First-principles data

When a Si dangling bond (backed by two Si and one Ge, a centre of the Pb family) with added Cl near the interface of SiO2 on strained Si0.75Ge0.25(001), lattice-matched in-plane to Si (at a depth of 0.9 Å in the Si0.75Ge0.25 from interface 1) is calculated with r2SCAN (remark: one site in one model; the site was built around H, so may be tight; a lower structure may be missing; not checked against measurements), the binding energy of Cl relative to a free Cl atom (positive if bound), charge state 0 before and after binding is 3.97 eV, the binding energy relative to an isolated Cl atom (positive if bound) with the Fermi level at the valence band maximum of Si0.75Ge0.25 is 3.97 eV, the Cl binding energy relative to the gas-phase atom (positive when bound, EF midway between the VBM and CBM of Si0.75Ge0.25) is 3.97 eV and the energy released on binding a free Cl atom with the Fermi level at the bottom of the Si0.75Ge0.25 conduction band is 3.73 eV.
When iridium replacing gallium in InGaZnO4 (IGZO) [P2/m] (Ga and Zn ordered in rows, charge 0, spin 1, about Cs symmetry, nucleus: In with 6 O at 2.15 to 2.23 Å, 3.65 Å from the atom with the most spin, mean of 2 alike) is calculated with PBEsol on HSE06 geometries, the CQ(¹¹⁵In) is 151 MHz and the integrated spin magnetization in the atom's Voronoi volume is 0.001 electrons.
We ran LC-ωPBE-D3(BJ)/SMD//B3LYP-D4 on the aqueous cleavage of the Ge-O bond of Ge(GeH3)3-OH (a cluster model of germanium) by HF2⁻ (3 further explicit waters, etchant at 1 mol/L, associative path) (remark: this method missed its lab check; the change with temperature is unreliable) and found that its per-bond log10 TST rate (rate in s⁻¹) for 1 M etchant at T = 80 °C is 4.9.
When the loss of H⁺ from the neutral complex [WOCl(OH)2(H2O)2] to give [WOCl(OH)3(H2O)]⁻ in water is calculated with PBE0-D3(BJ)/SMD//B3LYP-D4 with 12 explicit outer waters (remark: the same calculation in ωB97M-V/SMD missed its lab check; the method's mean absolute error on like measurements is 2.2 log units), the negative base-10 logarithm of the acid dissociation constant at 25 °C is 2.8.
We ran LAK on r2SCAN geometries on an O atom (bonded to 3 Ga at 1.81 to 1.97 Å) (the higher in coupling of 2 such) in amorphous In-Ga-O with In:Ga = 1:2 (quenched structure 4, no defects) (remark: such values missed their lab check; a learned potential made the glass) and found that its ¹⁷O quadrupolar coupling constant C_Q is 5.01 MHz.
We ran PBEsol on Ti/W(100) (single adatom) (remark: the same calculation in r2SCAN+rVV10 missed its lab check on metal adatoms) and found that its adsorption energy referenced to the isolated gas-phase atom (negative if bound) is -6.568 eV.
We ran r2SCAN+rVV10 on the etch step *ZrBr2 + HBr(g) → *ZrBr2-Br + H (on 1 O), where Br is shared with Zr (HBr splitting its H-Br bond; once the site has reacted with 2 HBr) on bare (001) surface of monoclinic ZrO2 (simulation cell of 1.07 nm²) (remark: the molecule first splits at other atoms; the saddle may be that of another motion; the surface is metastable, as it has a lower form) and found that its zero-point energy term ΔZPE in the reaction barrier from the adsorbed state is 0.12 eV and its ΔZPE (separated reactants → TS) is 0.15 eV.
When a pair made of beryllium replacing silicon and scandium replacing silicon in 4H-silicon carbide (4H polytype, charge 0, spin 1/2, on the quasi-cubic site of Si and the quasi-cubic site of Si, about C1 symmetry, nucleus: C with 1 C at 1.50 Å, 2 Si at 1.90 to 1.91 Å and 1 Be at 1.91 Å, with the most spin) is calculated with HSE06, the principal ¹³C hyperfine coupling constant of smallest magnitude is -5.67 MHz, the ¹³C hyperfine principal value A2 (intermediate in magnitude) is -5.86 MHz, the largest-magnitude principal value of the ¹³C hyperfine tensor is 69.6 MHz and the part of the ¹³C hyperfine constant a_iso due to core-electron spin polarization is -28.1 MHz.
When a Cl atom (in Cl2Ga; bonded to Ga, and to Zn of the surface) of the adsorbed product of the step O-H* + GaCl3 → O-GaCl2* + HCl on hydroxylated wz-ZnO(0001) (5.6 μ-OH nm⁻²) (areal coverage of 0.92 per square nanometer) is calculated with r2SCAN+rVV10 (remark: the slab has an unscreened polarization field; the product may have lower forms), the bond distance R(Cl–Ga) is 2.29 Å, the Cl–Zn bond length to the surface is 2.47 Å and the z coordinate relative to the highest non-hydrogen atom of the slab without adsorbate is 1.0 Å.
We ran transition-state theory on r2SCAN+rVV10 on the reaction NH2(g) + H* → NH3(g) (abstraction by a radical) at a surface C atom on diamond(110):H (A = 1.07 nm² per surface cell) (remark: this method missed its lab check on barriers) and found that its log10 of the number of barrier crossings per second per free site from the gas at 1 Torr, 700 °C is 4.1, its log10 of the number of barrier crossings per second per free site from the gas at 1 Torr, 900 °C is 4.1 and its log10 of the number of barrier crossings per second per free site from the gas at 1 Torr, 1100 °C is 4.1.
We ran HSE06 on cadmium replacing silicon in Si2CN4 (silicon carbodiimide nitride) [Aea2] (atoms exchanged with reservoirs of the pure elements) (remark: not checked against measurements) and found that its defect formation energy with EF halfway between the VBM and CBM is 5.27 eV, its favoured charge state with the Fermi energy at the middle of the band gap is -2 e, its energy of formation for net charge +2 with the electron chemical potential at the VBM is 6.01 eV, its energy of formation for net charge -1 with the electron chemical potential at the VBM is 9.38 eV, its energy of formation for net charge -2 with the electron chemical potential at the VBM is 11.05 eV and its energy of formation for net charge -4 with the electron chemical potential at the VBM is 21.27 eV.
When a vacuum-separated Hf0.5Zr0.5O2 (001) slab containing 6 cation layers and constructed from the monoclinic structure (space group P21/c) (planes alternating Hf and Zr, 2×1 in-plane supercell, unpassivated, 2 Gd substituting Hf plus 1 O vacancy per 53 Å² surface cell, dopants mid-film) is calculated with r2SCAN on r2SCAN+rVV10 geometries (remark: not checked against measurements; its sign can depend on which middle layer the dopants took), the Δ(ΔE_vac) on doping (higher minus lower vacuum-level face of the undoped film) is -0.61 eV.
We ran r2SCAN on r2SCAN+rVV10 geometries on a surface O atom (bonded to 2 Al; 2.8 Å below the adsorbate-free surface's top heavy atom) beside intact adsorbed RuCp2 on bare a-Al2O3 (areal coverage of 0.90 per square nanometer) (remark: one small patch, and a learned potential made the glass; a bond of the surface opens) and found that its atoms-in-molecules (AIM) charge on O in the ground state is -1.64 e and its Q_Bader of O (final state, incl. core-hole charge) is -0.92 e.
When an ordered monolayer of the thiol C12H26S (R-SH → RS* + ½ H2, R = dodecyl) on clean Ti(0001) single-crystal surface (molecules packed at 4.49 per nm², 1 to a cell) is calculated with BEEF-vdW on rev-vdW-DF2 geometries (remark: this kind of calculation missed its lab check; r2SCAN+rVV10's magnetism here may be an artefact; such changes were mostly too negative; without spin, though the layer may be magnetic), the ΔΦ is -1.83 eV.
We ran r2SCAN+rVV10 on an N atom (in H3N2; bonded to H and N, and to Ga of the surface; accepting an H bond from N) of the adsorbed product of the step NH2* + N2H4 → NHNH2* + NH3 on GaN(10-10) with coadsorbed NH2 and H, one on each first-layer Ga and N atom, respectively (areal coverage of 1.01 per square nanometer) (remark: the product may have lower forms) and found that its bond distance R(N–H) is 1.02 Å, its N–N bond length is 1.44 Å, its N–Ga bond length to the surface is 1.89 Å, its H···A hydrogen-bond length (accepted from N) is 2.13 Å and its z coordinate relative to the highest non-hydrogen atom of the slab without adsorbate is 0.1 Å.
We ran r2SCAN on HSE06 geometries on a pair made of magnesium replacing boron and oxygen replacing nitrogen in hexagonal boron nitride (at the measured lattice, charge -1, spin 1/2, about Cs symmetry, nucleus: N with 3 B at 1.44 to 1.51 Å and 1 Mg at 2.29 Å, 1.51 Å from the atom with the most spin) (remark: the sign means little, as η is near 1) and found that its ¹⁴N quadrupole coupling constant e²qQ/h is -0.57 MHz.
When the etch step F2(g) → F (on a further Si) + F (on the site's neighbour Si), with the surface's Si-Si parted (the first reaction of F2 near the Si-Si chain bond of (*Si)(*SiF)2SiF) on Si(110), with one F on each top Si atom (1.25 nm² cell) is calculated with r2SCAN+rVV10, the change in outward dipole moment per cell from the initial surface to the transition state is -0.06 e Å and the shift in the cell's outward dipole moment in the adsorbed-product state, referenced to the surface before the step is -0.04 e Å.
When an In atom (with a share of the trapped electrons; neighbours O at 2.06, 2.08, 2.19 and 2.52 Å; nearest metal In at 2.77 Å; 2.0 Å from the defect) at an O vacancy holding one H (charge -1; as H on metal; the missing O was bonded to 4 In; nearest metals In at 1.9 Å, In at 2.0 Å, In at 2.3 Å, In at 2.9 Å and Zn at 3.7 Å) in amorphous In-Zn-O with In:Zn = 5:1 is calculated with HSE06 ΔSCF on r2SCAN geometries (remark: not checked against measurements; a learned potential made the glass; it may ionize in a larger cell; metals trap two of the electrons, and in HSE06 such forms are almost never as stable as charge +1; without the cell's charged background, about 0.2 eV higher per unit of positive charge), the In 3d BE shift vs. mean In BE of the defect-free film is -0.77 eV.
We ran r2SCAN+rVV10 on a C atom (in a molecule with no bond to the surface; bonded to 2 H and 2 C; one of 2 alike) of intact adsorbed 3-hexyne on α-cristobalite SiO2(101) with 2.4 OSiMe3 and 2.4 OH per nm² (coverage 0.61 per nm²) (remark: one of several forms of this termination; at best metastable, as a reacted form is lower) and found that its bond distance R(C–H) is 1.10 Å, its C-C bond length (min) is 1.46 Å, its d_max(C–C) is 1.53 Å and its z coordinate relative to the highest non-hydrogen atom of the slab without adsorbate is -0.1 Å.
We ran TASK on r2SCAN geometries on F-43m CdTe containing 2.3×10²⁰ cm⁻³ of N_Te defects (1.56% of Te sites) (non-SOC calculation, ordered array of charge-neutral dopants, undoped r2SCAN+rVV10 cell parameters) (remark: not checked against measurements) and found that its dopant scattering strength for holes 0.12 eV from the band edge at scattering vector 0.42 Å⁻¹, as rms matrix element times cell volume is 12 eV Å³.
We ran rev-vdW-DF2 on subsurface H interstitial in tetragonal MoSi2(110), Mo/Si-terminated (H coverage 9.3 atoms/nm² (5 per cell), most weakly bound atom at its most stable subsurface site within 2.15 Å of the surface, the rest staying adsorbed) and found that its lowest of the three vibrational frequencies of H (host atoms fixed) is 587 cm^-1, its vibrational wavenumber of H in the frozen host (intermediate mode of three) is 1196 cm^-1 and its ν_max(H) (highest of 3 modes, fixed host) is 1554 cm^-1.
When a C atom (bonded to 2 H, N and C; C-N 1.49 Å, C-C 1.52 Å) of intact adsorbed SiH2(NEt2)2 on pristine (0001) facet of β-phase Si3N4 (areal coverage of 0.67 per square nanometer) is calculated with PBEsol ΔSCF on r2SCAN+rVV10 geometries (remark: its lab check passed, but had no case like this; the surface is metastable, as it has a lower form; partly dissociated, with a bond stretched by over 18%; at best metastable, as a reacted form is lower), the binding energy Eb of the carbon 1s level with respect to the vacuum level of the surface without adsorbates (calibrated to one measured line) is 290.80 eV.
When InGaZnO4 (R3m) doped with selenium to 7.7×10²⁰ atoms/cm³ (1.56% of the oxygen sites) (layered crystal, Ga and Zn never sharing a layer, neutral dopant supercell, 3m site bonded to 1 Ga and 3 Zn, cell not relaxed after doping (undoped r2SCAN lattice), no spin-orbit) is calculated with TASK on r2SCAN geometries (remark: not checked against measurements; another form is close in energy, and other methods may prefer it), the free-carrier-to-dopant ratio n_free/N_dop (carriers in host bands) is 0.00.
We ran rev-vdW-DF2//r2SCAN+rVV10 on the removal of one surface atom as H2O(g) on initially clean rutile SnO2(110) with 4.7 adsorbed HF molecules per nm² (surface area of 1.29 nm² per cell) (remark: not checked against measurements; an upper bound; sensitive to the slab's thickness) and found that its ΔE_rem (minimum over sites found, any ligands supplied by the surface) is 3.04 eV.